First-principles data

Calculations on tetragonal NiIn2 [I4/mmm] with PBE yield a density of states within about 0.2 eV of the Fermi level of 0.562 states/eV per atom. Calculations on cubic germanium telluride with GW (G₀W₀@PBE) yield a calculated smallest direct gap of 0.344 eV.